1. monoclinic TaTiMn4B2 (tantalum titanium manganese boride) (space group C2/m, #12), 2 + 2 superlattice: PBEsol mean separation ⟨d⟩ between tantalum and its 15 closest neighbors 2.668 Å, mean separation ⟨d⟩ between titanium and its 15 closest neighbors 2.656 Å